Compound  Case  Method  Remark  Result
(0001)-oriented 4H-SiC whose topmost Si atoms each carry one OH  etch step (*C)3Si(OH) + HF(g) + HF(g) → (*C)2SiF(OH) + *CH + HF(g) (HF breaking the Si-C back bond, with a second HF as the proton's relay), 0.98 nm² surface cell  HSE06-D3(BJ)//r2SCAN+rVV10  not checked against measurements; on the hexagonally stacked one of this polytype's two terraces  pre-reaction coadsorption energy of the two molecules (negative values indicate binding) -0.96 eV; energy of the separated products relative to the separated reactants 1.64 eV; ΔE on going from isolated reactants to isolated products at the preferred site among those tested 1.54 eV; reaction energy from separated reactants to adsorbed products 1.25 eV; desorption energy E_des of the volatile product 0.39 eV
thermal ALD process for RhAl with Rh(CH2CHCH2)3 as the first precursor and Al(C2H5)3 as the second reactant on Al- and Rh-co-terminated RhAl(110)  doses: 10 Pa for 2 s then 100 Pa for 10 s, with 5 s purges  a mean-field microkinetic model on rev-vdW-DF2 (worse than guessing on published processes)  this model missed its lab check; the model has no sink for the precursor's carbon, so any that stays limits growth; no growth of RhAl, with solid C favoured; that may be false, as this functional puts deposition too far uphill; the co-reactant alone keeps depositing its own metal; not yet steady  net areal density of Al atoms added per cycle at 400 °C 0.19 atoms/nm²; net areal density of Rh atoms added per cycle at 400 °C 0.00 atoms/nm²